Calculated properties

Compound, Symmetry, Method, Result
Sc6BiSb5, "C2/m, monoclinic", r²SCAN+rVV10, average Bader volume per Sc atom 12.3 Å^3; average Bader volume per Bi atom 39.2 Å^3; average Bader volume per Sb atom 38.4 Å^3
CeIr3Si2, "P6/mmm, hexagonal", r²SCAN, average Bader volume per Ce atom 18.9 Å^3; average Bader volume per Ir atom 20.3 Å^3; average Bader volume per Si atom 9.8 Å^3
Sr2MnS3, Pnma, r²SCAN, average Bader volume per Sr atom 18.9 Å^3; average Bader volume per Mn atom 13.1 Å^3; average Bader volume per S atom 31.2 Å^3
Y2MoO3(SeO3)3, "P-1, triclinic", r²SCAN, average Bader volume per Y atom 12.2 Å^3; average Bader volume per Mo atom 9.2 Å^3; average Bader volume per Se atom 13.3 Å^3; average Bader volume per O atom 13.6 Å^3
TlZrTaO6, P42nm, r²SCAN, average Bader volume per Tl atom 15.2 Å^3; average Bader volume per Zr atom 10.2 Å^3; average Bader volume per Ta atom 9.1 Å^3; average Bader volume per O atom 13.7 Å^3
Y2Rh5Ga2Bi, "P4/mbm, tetragonal", r²SCAN, average Bader volume per Y atom 14.5 Å^3; average Bader volume per Rh atom 19.8 Å^3; average Bader volume per Ga atom 12.3 Å^3; average Bader volume per Bi atom 21.9 Å^3
FeRu2Ir3, "P21/m, monoclinic", r²SCAN, average Bader volume per Fe atom 9.5 Å^3; average Bader volume per Ru atom 13.2 Å^3; average Bader volume per Ir atom 15.4 Å^3
huntite-type YSc3(BO3)4, -, r²SCAN, average Bader volume per Y atom 13.4 Å^3; average Bader volume per Sc atom 8.4 Å^3; average Bader volume per B atom 1.5 Å^3; average Bader volume per O atom 14.3 Å^3
La3S4, I-43d, r²SCAN, average Bader volume per La atom 20.9 Å^3; average Bader volume per S atom 26.3 Å^3
SrAg3Au2, "P6/mmm, hexagonal", r²SCAN, average Bader volume per Sr atom 19.7 Å^3; average Bader volume per Ag atom 20.8 Å^3; average Bader volume per Au atom 23.4 Å^3
ZrTa3Ni2, "Fmm2, orthorhombic", r²SCAN, average Bader volume per Zr atom 13.9 Å^3; average Bader volume per Ta atom 17.6 Å^3; average Bader volume per Ni atom 14.8 Å^3
C13H10Cl2N2PtS, "P-1, triclinic", r²SCAN+rVV10, average Bader volume per N atom 11.3 Å^3; average Bader volume per H atom 6.5 Å^3; average Bader volume per Pt atom 23.3 Å^3; average Bader volume per C atom 10.1 Å^3; average Bader volume per S atom 19.3 Å^3; average Bader volume per Cl atom 31.4 Å^3
Ba2GeN, "Pnma, orthorhombic", r²SCAN+rVV10, average Bader volume per Ba atom 28.4 Å^3; average Bader volume per Ge atom 36.6 Å^3; average Bader volume per N atom 16.6 Å^3
RbCuSbCl5, C2/c, r²SCAN+rVV10, average Bader volume per Rb atom 28.6 Å^3; average Bader volume per Cu atom 15.1 Å^3; average Bader volume per Sb atom 19.0 Å^3; average Bader volume per Cl atom 32.6 Å^3
SiBiP, P3m1, r²SCAN+rVV10, average Bader volume per Si atom 12.5 Å^3; average Bader volume per Bi atom 33.5 Å^3; average Bader volume per P atom 28.3 Å^3
La4BiAsTe2, "P2/m, monoclinic", r²SCAN+rVV10, average Bader volume per La atom 24.5 Å^3; average Bader volume per Bi atom 44.4 Å^3; average Bader volume per As atom 37.3 Å^3; average Bader volume per Te atom 43.6 Å^3
Ca3Pt2Ge2, "Pbcm, orthorhombic", r²SCAN, average Bader volume per Ca atom 14.3 Å^3; average Bader volume per Pt atom 28.5 Å^3; average Bader volume per Ge atom 26.8 Å^3
Cs4Na2BiAs, P-6m2, r²SCAN+rVV10, average Bader volume per Cs atom 43.1 Å^3; average Bader volume per Na atom 14.4 Å^3; average Bader volume per Bi atom 72.8 Å^3; average Bader volume per As atom 62.2 Å^3
ZnAlMoO4, Cmcm, r²SCAN+U, average Bader volume per Zn atom 10.4 Å^3; average Bader volume per Al atom 3.6 Å^3; average Bader volume per Mo atom 12.3 Å^3; average Bader volume per O atom 13.2 Å^3
Sc2ZrN2, "R-3m, rhombohedral", r²SCAN, average Bader volume per Sc atom 15.7 Å^3; average Bader volume per Zr atom 11.7 Å^3; average Bader volume per N atom 13.8 Å^3
La2Pt3CuAs4, "P-4m2, tetragonal", r²SCAN, average Bader volume per La atom 21.3 Å^3; average Bader volume per Pt atom 21.7 Å^3; average Bader volume per Cu atom 14.2 Å^3; average Bader volume per As atom 18.4 Å^3
Nb2Ni3Pt4, C2/m, r²SCAN, average Bader volume per Nb atom 11.9 Å^3; average Bader volume per Ni atom 11.2 Å^3; average Bader volume per Pt atom 17.4 Å^3
CaV3O(PO4)3, "P21, monoclinic", r²SCAN+U, average Bader volume per Ca atom 12.5 Å^3; average Bader volume per V atom 8.5 Å^3; average Bader volume per P atom 2.8 Å^3; average Bader volume per O atom 14.9 Å^3
CsRh2As2, "I4/mmm, tetragonal", r²SCAN, average Bader volume per Cs atom 34.4 Å^3; average Bader volume per Rh atom 18.7 Å^3; average Bader volume per As atom 24.1 Å^3